DFT results

Ni2Si (dinickel silicide) [No. 62], Na substitutional on Ni (Na_Ni), lowest-energy inequivalent site; optB86b-vdW on r²SCAN geometries (remark: not checked against measurements); Na impurity formation energy, referenced to bulk Na and bulk Ni: 2.55 eV
(0001) surface of β-Si3N4 covered by 6.0 NH2 and 6.0 NH per nm², reaction N-SiH2(NHtBu)* + NH2 → N-SiH2(NH2)* + NHtBu (ligand's substitution by a radical; following N-H* + SiH2(NHtBu)2 → N-SiH2(NHtBu)* + tBuNH2; the grafted Si is bonded to one NH of the surface), surface supercell of 1.50 nm²; HSE06-D3(BJ)//r²SCAN+rVV10 (remark: not checked against measurements); energy of reaction between isolated reactants and isolated products: -0.23 eV; reaction energy excluding product desorption (separated reactants to adsorbed products): -0.62 eV; desorption energy of the gas-phase product: 0.38 eV
the gas-phase ligand exchange Ti(CH3)2I2 + Al(CH3)3 → Ti(CH3)3I + Al(CH3)2I; ωB97M-V//ωB97X-D3(BJ) (remark: not checked against measurements; a lower saddle may exist; part of the path wasn't followed, so the barrier may be higher); activation enthalpy ΔH‡ at 298 K relative to separated reactants (singlet pathway): 17.3 kJ/mol
an adatom of Sb on free-standing monolayer 1T-ZrS2; r²SCAN+rVV10 (remark: such values missed their lab check); ε(0/-) − Ev: 1.58 eV; Ec − ε(0/-): -0.05 eV; ε(0/-1) vs. vacuum: -5.21 eV
bare Mo(110) surface, band of the wag of NH2 bonded to two Mo (one mode per cell) at the reacting site after the step NH3 → NH2* + H* (NH3 dissociates at a bond to H), simulation cell of 1.1 nm²; rev-vdW-DF2 (remark: not checked against measurements; the product may have lower forms); out-of-plane IR intensity per cell: 0.0 km/mol
amorphous oxide of Ga and Zn in the atomic ratio 1:1, H atom (neighbours Zn at 1.68 Å (which has 4 O), Ga at 1.80 Å (5 O); nearest O at 2.51 and 2.53 Å) at interstitial H (charge -1; as H on metal; nearest metals Zn at 1.7 Å, Ga at 1.8 Å, Zn at 3.1 Å, Zn at 3.2 Å and Ga at 3.2 Å); LAK on r²SCAN geometries (remark: such values missed their lab check, which had only other elements; a learned potential made the glass; usually not the lowest form at this charge); nuclear quadrupole coupling constant C_Q of ²H: 0.047 MHz; EFG asymmetry parameter η: 0.65
monoclinic ZrO2 [P21/c], C on O's site next to Hf on Zr's site, charge -1, spin 1/2, on the O site with 4 Zr at a mean 2.21 Å, about C1 symmetry, nucleus: O with 4 Zr at 2.13 to 2.32 Å, 2.7 Å from the atom with the most spin; PBEsol on HSE06 geometries (remark: this charge is never the stable one); a_iso(¹⁷O): -14.9 MHz; electron–nuclear dipolar coupling constant T for ¹⁷O (A∥ = A_iso + 2T): -6.11 MHz; CQ(¹⁷O): -0.84 MHz; Voronoi atomic spin population ρ: 0.042 electrons
GaAs (F-43m) at 6.25% P occupancy of the As site (1.4×10²¹ P atoms per cm³), neutral dopants in a periodic supercell, undoped r2SCAN lattice parameters, without SOC; LAK on r²SCAN geometries (remark: not checked against measurements); position of the L conduction-band minimum relative to Ec before doping: 0.276 eV; doping-induced change in the conduction valley offset EL − Ec: -0.006 eV
Cl-covered GaAs(110) at a coverage of 17.7 Cl atoms/nm², starting from the clean surface, cell area 1.35 nm²; r²SCAN+rVV10 (remark: a rebuilt layer, which a real surface needn't reach; this method missed its lab check on level shifts); energy of the highest occupied electronic state in the slab's upper half, with the vacuum level at zero: -7.12 eV; lowest unoccupied eigenvalue of the upper half of the slab, aligned to the vacuum level: -5.78 eV
gaseous OsC8F6HN2O3 in the saturated vapor over solid Os2(C5HF6N2)2(CO)6 (C5HF6N2 has SMILES FC(F)(F)c1cc(C(F)(F)F)[n-]n1), molecular crystal, space group P-421m, 2 formula units per primitive cell; PBE0-D4//rev-vdW-DF2 (remark: the same calculation in rev-vdW-DF2 missed its lab check on differences between like compounds; melting and decomposition are ignored; this method overstates metal-organics' vapor pressures, on average over tenfold); molar fraction at a saturation vapour pressure of 1 Torr: 1.8e-26
amorphous In-Ga-Zn-O (In:Ga:Zn = 3:1:1), O vacancy (charge +1; the missing O was bonded to 4 In; nearest metals In at 2.2 Å, In at 2.2 Å, In at 2.3 Å, In at 2.3 Å and Ga at 3.8 Å); hybrid DFT (HSE06) (remark: not checked against measurements; a learned potential made the glass; it may ionize in a larger cell); energy relative to the average of the two neighboring charge states (positive if this form is never stable): 1.01 eV
reaction SiH3CH3* → CH3* + SiH3* on Ni/Si-terminated NiSi(111) precovered with 1.9 Me-amd per nm², 1.54 nm² cell, Me-amd: N,N'-dimethylacetamidinate; optB88-vdW//rev-vdW-DF2 (remark: the same calculation in rev-vdW-DF2 missed its lab check on clean surfaces' barriers; the barrier may be too high, as the path starts above the reactants' lowest state; the layer rearranges into a higher form than its reference, and a lower one may exist; the search may have missed a lower arrangement of the layer; only an estimate, as no saddle converged); ETS − EIS, with the adsorbed reactant as initial state: 1.94 eV; TS energy vs. gas-phase reactant: 1.45 eV
low-cristobalite SiO2(101) (single-silanol coverage: 4.9 nm⁻²), band of the Si-O stretch of OH bonded to Si (mixed with the motion of the slab's own bonds; bend of OH bonded to Si; the lower in wavenumber of 2 such; one mode per cell) at the reacting site after the step O-HfI3* + H → O-HfI2* + HI (earlier: HfI4 binds at O-H and loses I as HI), simulation cell of 1.6 nm²; DFT (PBEsol) (remark: the product may have lower forms); average length of the bonds undergoing the stretching vibration: 1.652 Å
cubic diamond (carbon), Al–vacancy defect pair (Al_C–Va_C), charge 0, spin 1/2, about Cs symmetry, nucleus: C with 4 C at 1.53 to 1.54 Å, 5.17 Å from the atom with the most spin, mean of 2 alike; hybrid DFT (HSE06); principal ¹³C hyperfine coupling constant of smallest magnitude: 8.76 MHz; principal ¹³C hyperfine coupling constant of intermediate magnitude: 9.05 MHz; ¹³C hyperfine tensor eigenvalue with the largest absolute value: 17.7 MHz; core-polarization contribution to the ¹³C isotropic hyperfine coupling constant: -2.84 MHz
amorphous-phase Sc2O3, one N2 molecule, at one cell's bottleneck, in a ring of 4 Sc and 4 O atoms, centred 1.25 Å from the nearest atom of the undisturbed glass, closest contact N to O 2.25 Å, at the transition state; r²SCAN+rVV10 (remark: a learned potential made the glass; bonds of the glass change; for the intact gas, which may also react with the glass; one of the path's saddles is unconfirmed, so the barrier may be too low; a lower path may be missing); highest harmonic normal-mode frequency of the gas species with the glass network fixed: 2330 cm-1; harmonic vibrational frequency of the guest's 2nd highest mode with the glass atoms frozen: 370 cm-1; 3rd highest harmonic vibrational wavenumber of the guest in the rigid glass: 310 cm-1; 4th largest harmonic wavenumber of the guest species with the host immobilized: 230 cm-1; 5th largest harmonic wavenumber of the guest species with the host immobilized: 200 cm-1
ferroelectric orthorhombic hafnium(IV) oxide, F–N defect pair (F_O–N_O), charge +1, spin 1/2, on the O site with 3 Hf at a mean 2.10 Å and the O site with 3 Hf at a mean 2.10 Å, about C1 symmetry, nucleus: Hf with 1 N at 2.10 Å and 6 O at 2.13 to 2.22 Å, 2.1 Å from the atom with the most spin; r²SCAN on HSE06 geometries (remark: the electron may be partly the host's own; the isotropic part lacks core polarization); isotropic component of the ¹⁷⁷Hf hyperfine tensor: -28.1 MHz; dipolar ¹⁷⁷Hf hyperfine coupling constant T (A∥ = a_iso + 2T): 0.62 MHz
amorphous In-Zn oxide (In:Zn = 1:1), O atom (bonded to 2 In and 2 Zn; 3.24 Å from the defect) at an O vacancy (charge 0; the missing O was bonded to 2 In and 2 Zn; nearest metals In at 1.4 Å, Zn at 1.7 Å, In at 2.6 Å, Zn at 2.7 Å and Zn at 3.0 Å); DFT (r2SCAN) (remark: such values missed their lab check; a learned potential made the glass; it may ionize in a larger cell); ¹⁷O quadrupole coupling constant (C_Q): 2.61 MHz; EFG asymmetry parameter η: 0.66
LiNbO3-type lithium metatantalate, Cu substitutional on Ta (Cu_Ta); hybrid DFT (HSE06); nearest-neighbor Cu-O distance (charge state +4): 1.78 Å; Cu dopant offset from the lattice site at q = +4: 0.88 Å; nearest-neighbor Cu-O distance (charge state +3): 1.79 Å; Cu dopant offset from the lattice site at q = +3: 0.75 Å; nearest-neighbor Cu-O distance (charge state +2): 1.84 Å; Cu dopant offset from the lattice site at q = +2: 0.56 Å
F-adsorbed Cu(100) (θ = 7.9 F/nm², initially adsorbate-free surface), reaction HF(g) → F(surface) + 1/2 H2(g), cell area 1.01 nm²; r²SCAN+rVV10 (remark: this method missed its lab check); average reaction energy from zero to this coverage: -0.45 eV
amorphous In-Ga-Zn-O (In:Ga:Zn = 1:1:4), Zn atom (bonded to 4 O; 2.71 Å from the defect) at an O vacancy with one H 4.2 Å away (charge -1; as H on metal; the missing O was bonded to 4 Zn; the metals nearest to the vacant site are Zn at 1.5 Å, Zn at 1.7 Å, In at 2.1 Å, Zn at 2.7 Å and Zn at 3.3 Å); DFT (r2SCAN) (remark: such values missed their lab check; a learned potential made the glass; it may ionize in a larger cell; metals trap two of the electrons, and in HSE06 such forms are almost never as stable as charge +1); ⁶⁷Zn NQCC (C_Q): 27.9 MHz; EFG asymmetry parameter η: 0.71
4-atom cobalt nucleus on the clean IrO2(110) surface, adsorbed without reacting with the surface; r²SCAN+rVV10 (remark: this method missed its lab check; the thin slab distorts); energy of the heaped or upright form relative to the flat-lying form: 1.16 eV
WC (tungsten monocarbide) [No. 187], free-standing 3.03 nm thick (10-10) film, 24 atomic layers thick, inequivalent surfaces, C termination on top, current in the [0001] direction at 300 K; RPBE on rescaled r²SCAN geometries (remark: not checked against measurements; functionals differ widely on its moments); ballistic-limit G/W (chemical potential shift Δμ = -0.2 eV): 16.0 G₀/nm; ballistic-limit G/W (chemical potential shift Δμ = -0.1 eV): 15.8 G₀/nm; ballistic-limit G/W (chemical potential shift Δμ = +0.1 eV): 15.2 G₀/nm; ballistic-limit G/W (chemical potential shift Δμ = +0.2 eV): 14.3 G₀/nm
amorphous oxide of In and Ga in the atomic ratio 2:1, In atom (bonded to 6 O; to 5 O without the defect; 3.92 Å from the defect) at an O vacancy (charge +2; the missing O was bonded to 2 In and 1 Ga; nearest metals Ga at 2.0 Å, In at 2.3 Å, In at 2.5 Å, Ga at 2.7 Å and In at 3.0 Å); DFT (r2SCAN) (remark: such values missed their lab check, which had only other elements; a learned potential made the glass); ¹¹⁵In NMR quadrupolar coupling parameter C_Q: -177 MHz; EFG asymmetry parameter η: 0.71
corundum (aluminum(III) oxide), C–Si defect pair (C_O–Si_Al), charge +2, spin 1/2, about C1 symmetry, nucleus: Al with 6 O at 1.83 to 2.01 Å, 2.95 Å from the atom with the most spin; DD-PBE0 on HSE06 geometries; aluminum-27 nuclear quadrupole coupling eQV_zz/h: 5.83 MHz; Voronoi atomic spin population ρ: 0.006 electrons
N diffusion along the (10-11)[1-210] symmetric tilt grain boundary in hcp Ti; RPBE (remark: the same calculation in r2SCAN missed its lab check); energy difference between substitutional N and the most stable state of N there: 1.45 eV; relative stability of the N interstitial (energy above the lowest-energy N state there): 0.00 eV
Cl at an interstitial site in amorphous InGaZnO4 formed by cooling at 3 K/ps, where at charge -1 it settles as chloride, Cl forming a 2.41 Å bond to Ga and a 2.42 Å bond to Zn, Fermi level at the bottom of the conduction band, ½Cl2 as the reference state; DD-PBE0 (remark: a learned potential made the glass; not checked against measurements; one site in one model; includes a lasting rearrangement of the glass); defect formation energy, q = -1: -1.37 eV
La-doped ferroelectric orthorhombic HfO2 (Pca2_1) with 12.5% of the cations substituted, the dopants clustered on neighboring sites and charge-compensating vacancies on 3.12% of the O sites, zero stress, Hf28La4O62 supercell, homogeneous switching via Pbcm with O atoms crossing the cation planes; HSE06 on r²SCAN+rVV10 geometries (remark: not checked against measurements; the polar phase is strongly distorted); transition-state energy for polarization switching, relative to the initial polar state: 255.1 meV per formula unit
wurtzite gallium mononitride [No. 186], Pd substitutional on Ga (Pd_Ga), charge -1, spin 1, about Cs symmetry, nucleus: Ga with 4 N at 1.91 to 1.95 Å, 3.19 Å from the atom with the most spin; DD-PBE0 on HSE06 geometries; ⁶⁹Ga quadrupolar coupling constant CQ: -8.28 MHz; Voronoi atomic spin population ρ: 0.005 electrons
HfZrO4 [Pc], Sr on Hf's site next to Sr on Hf's site, polar orthorhombic phase, Hf and Zr in alternate (001) planes, charge -1, spin 1/2, about C1 symmetry, nucleus: Zr with 7 O at 2.02 to 2.29 Å, 3.99 Å from the atom with the most spin; DD-PBE0 on HSE06 geometries (remark: this charge is never the stable one); e²qQ/h (⁹¹Zr): 23.4 MHz; Voronoi atomic spin population ρ: 0.010 electrons
As at the coincidence-site interface joining Mo(001) to TiN(001), on the highest-compression Mo site, 1 solute per 0.79 nm², 8:9 surface-cell ratio, 45° in-plane rotation, TiN under -0.7% and -0.7% strain; DFT (r2SCAN) (remark: not checked against measurements; an idealized interface, with no sites tried inside the TiN); impurity segregation energy with respect to the substitutional position in bulk Mo (negative = attractive): -0.57 eV
Si on Al's site near the interface of amorphous Al2O3 on amorphous InGa3Zn2O8, 0.3 Å into the amorphous Al2O3 from interface 2, at a site bonded to 4 O; TASK (remark: one site in one model; shallow levels aren't counted); stable charge state q for any EF in the a-InGa3Zn2O8 gap: 1 e
chlorine on an outer S site in a free-standing TiS3 monolayer; r²SCAN+rVV10 (remark: such values missed their lab check); ε(+/0) − Ev: 0.18 eV; Ec − ε(+/0): 0.34 eV; ε(+1/0) vs. vacuum: -5.41 eV